DFT results

## Co2NiGa3(10-12) surface in P-3m1
r²SCAN results
surface energy per unit area: 1.49 J/m2

## TiTa2W2B4C3 in P-6m2, (10-11) surface
PBEsol results
surface energy per unit area: 3.85 J/m2

## V2Cr2GaAl(10-14) surface in P3m1
r²SCAN results
surface energy per unit area: 2.21 J/m2

## Cs3LiGe4 in Pnma, (100) surface
r²SCAN results
remark: perhaps lowered by a distortion
surface energy per unit area: 0.30 J/m2

## NbVAs2(10-1) surface in P21/m
r²SCAN results
surface energy per unit area: 1.41 J/m2

## CsCl-type HfN in Pm-3m, (211) surface
r²SCAN results
remark: perhaps lowered by a distortion
surface energy per unit area: 0.14 J/m2

## BaCdOS(001) surface in I-4m2
r²SCAN results
surface energy per unit area: 0.73 J/m2

## Mg2Al2C2S in R-3m, (0001) surface
r2SCAN+rVV10 results
surface energy per unit area: 1.64 J/m2